Computed values

isolated neutral Na–Cd diatomic system, lowest electronic state found, relative to the separated-atom limit by scalar-relativistic PBE0 (remark: not checked against measurements) → V(r = 0.2 Å) 9629.7 eV, V(r = 0.25 Å) 5916.6 eV, V(r = 0.3 Å) 3888.6 eV, V(r = 0.35 Å) 2707.3 eV, V(r = 0.4 Å) 1945.9 eV, V(r = 0.45 Å) 1408.6 eV
amorphous InGaZnO4 of low density (4.75 g/cm³), O atom (bonded to 1 In, 1 Ga and 1 Zn; 3.20 Å from the defect) at an O vacancy holding one H (charge -1; as H on metal; the missing O was bonded to 1 Ga and 3 Zn; nearest metals Ga at 1.7 Å, Zn at 1.8 Å, Zn at 2.1 Å, Ga at 3.7 Å and In at 3.7 Å) by LAK on r²SCAN geometries (remark: such values missed their lab check; a learned potential made the glass; it may ionize in a larger cell; metals trap two of the electrons, and in HSE06 such forms are almost never as stable as charge +1) → C_Q(¹⁷O) 4.90 MHz
In-Ga-O in the amorphous phase (In:Ga at. ratio 1:1), Ga atom (bonded to 4 O; 2.74 Å from the defect) at an O vacancy holding two H (charge +2; as one H on metal and a hydroxyl; the missing O was bonded to 1 In and 2 Ga; nearest metals Ga at 1.6 Å, In at 2.1 Å, Ga at 2.7 Å, Ga at 3.0 Å and In at 3.2 Å) by r²SCAN (remark: such values missed their lab check; a learned potential made the glass) → ⁷¹Ga quadrupolar coupling constant C_Q -24.8 MHz, electric field gradient asymmetry parameter 0.73
the gas-phase dissociative electron attachment e⁻ + B(SiH3)3 → B(SiH3)2 + SiH3⁻ by CCSD(T)//ωB97X-D3(BJ) (remark: not checked against measurements) → 0 K thermochemical limit for the reaction 2.09 eV
clean TiN (100) facet, reaction [C2H5O]* + Mo(NtBu)2(NMe2)2 → NMe2* + [C2H5O]Mo(NtBu)2(NMe2) (Mo(NtBu)2(NMe2)2 = bis(tert-butylimido)bis(dimethylamido)molybdenum) at a full inhibitor layer of ethanol (bound by EtOH → C2H5O* + ½ H2; 6.7 per nm²), 1.78 nm² slab cell, gas phase at 10 Pa by transition-state theory on optB88-vdW//r²SCAN+rVV10 (remark: not checked against measurements; from a constrained structure, not a true saddle; the final products' energy is unknown; with estimated vibrations) → log10 of the net rate per site in s⁻¹ at 150 °C, ignoring competing reactions -56.6, log10 of the net rate per site in s⁻¹ at 250 °C, ignoring competing reactions -47.2, log10 of the net rate per site in s⁻¹ at 350 °C, ignoring competing reactions -40.8
Si–Si bond cleavage in the SiGe cluster model Si(GeH3)2(OH)-SiH3 by F⁻ in aqueous solution, 3 additional explicit H₂O, etchant at 1 mol L⁻¹, associative reaction path by B3LYP-D4/C-PCM (remark: this method missed its lab check) → Gibbs free energy at 25 °C of the upper point relative to the lower point (points taken from the ωB97M-V barrier) 89.7 kJ/mol
t-phase ZrO2 (P42/nmc) with 6.25% Sc (cation-site basis) and 1.56% compensating O vacancies (O-site basis), polar-phase (111) in-plane lattice, ε∥ = -2%, this phase in its lowest-energy epitaxial orientation, single quasirandom Zr30Sc2O63 supercell by r²SCAN (remark: the same calculation in r2SCAN+rVV10 missed its lab check) → one third of the trace of the static dielectric tensor at fixed strain 42.1, static ε^S33 in the film frame, fourfold axis at ~55° to the film normal 53.2, lowest principal clamped static permittivity ε^S 19.2, second-largest principal static permittivity at constant strain 38.9, highest principal static relative permittivity at constant strain 68.3
gas-phase dissociative ionization e⁻ + V(NEtMe) → V + NEtMe⁺ (rearranged) + 2 e⁻ by PBE0-D3(BJ)//ωB97X-D3(BJ) (remark: not checked against measurements; a ground state's spin is unsure) → 0 K thermochemical limit for the reaction 8.55 eV
slab of Ge(110) whose top-layer atoms are each capped with one H, etch step (*Ge)(*GeH)GeF2 + HF(g) + H2O(g) → (*Ge)GeF3 + *GeH2 + H2O(g) (HF breaking the Ge-Ge chain bond, with H2O as the proton's relay; once the site has reacted with 1 HF), lateral cell size: 1.36 nm² by rev-vdW-DF2//r²SCAN+rVV10 (remark: r2SCAN+rVV10 missed its lab check on barriers) → ΔE‡ relative to the adsorbed reactants 1.50 eV, transition-state energy relative to the separated reactants 0.61 eV, reverse barrier height measured from the adsorbed product state 0.71 eV
clean Ru(0001), reaction Ru(acac)2(CO)2 → C12H13O6Ru* + H* (by C-H scission; Ru(acac)2(CO)2 = bis(acetylacetonato)dicarbonylruthenium), 1.57 nm² slab cell, gas phase at 10 Pa by transition-state theory on rev-vdW-DF2//r²SCAN+rVV10 (remark: this method missed its lab check on sticking probabilities; the adsorbed molecule has a nearly broken bond; with estimated vibrations) → Arrhenius activation energy for reaction from the adsorbed state (250 °C) 0.70 eV, common logarithm of the forward reaction rate coefficient (per second, from the adsorbed state) at 250 °C 5.3
BaPtSi3 (space group I4mm), cell and coordinates from the r²SCAN meta-GGA by HSE06 + Boltzmann transport with a constant mean free path (remark: not checked against measurements) → orbital contribution to the transverse MR ratio (3-axis avg., B·λ = 100 T·nm) 1.3 %, orbital contribution to the transverse MR ratio (3-axis avg., B·λ = 1000 T·nm) 34 %, three-axis-averaged longitudinal orbital magnetoresistance at Bλ = 100 T·nm 0.58 %, three-axis-averaged longitudinal orbital magnetoresistance at Bλ = 1000 T·nm 15 %
gas-phase reaction Se(OiPr)2 → SeH(OiPr) + Me2CO by PBE0-D3(BJ) (remark: not checked against measurements) → ΔH‡_298K for a single step 209.9 kJ/mol, one-step activation entropy at 298 K and 1 bar 1 J/(mol K)